First-principles data

La on Hf's site in a stack of monoclinic HfO2(010) between Mo(110) electrodes, 10.4 Å from the electrode's outer plane at interface 1, in the monoclinic HfO2, at a site bonded to 7 O, 9.4×10¹³ per cm² / HSE06 hybrid DFT (remark: one site in one model; a hybrid's energy for a metal is a doubtful reference; not checked against measurements) / energy of formation with respect to double hexagonal close-packed lanthanum and hexagonal close-packed hafnium, with the Fermi level set by the electrode 0.93 eV
N on O's site in a stack of monoclinic HfO2(010) between TiN(001) electrodes with 7.5 more O per nm², 1.5 Å from the electrode's outer plane at interface 1, at a site bonded to 1 Hf + 1 Ti, 9.4×10¹³ per cm² / DFT (PBEsol) (remark: one site in one model; includes a wider rearrangement of the stack; not checked against measurements) / E_f(EF,electrode) relative to molecular N2 and molecular O2 3.63 eV
La on Hf's site in a stack of orthorhombic Hf0.5Zr0.5O2 between TiN(111) electrodes with 5.6 more O per nm², 7.7 Å from the electrode's outer plane at interface 1, in the orthorhombic Hf0.5Zr0.5O2, at a site bonded to 7 O, 6.3×10¹³ per cm² / HSE06 hybrid DFT (remark: one site in one model; includes a false magnetism of the electrode; far spins add noise; a hybrid's energy for a metal is a doubtful reference; not checked against measurements) / energy of formation with respect to double hexagonal close-packed lanthanum and hexagonal close-packed hafnium, with the Fermi level set by the electrode 0.29 eV
interstitial N in a stack of monoclinic HfO2(001) between TaN(001) electrodes, 2.2 Å from the electrode's outer plane at interface 1, 7.5×10¹³ per cm² / DFT (PBEsol) (remark: one site in one model; includes another atom's leaving its site; includes a wider rearrangement of the stack; not checked against measurements) / E_f(EF,electrode) relative to molecular N2 -3.73 eV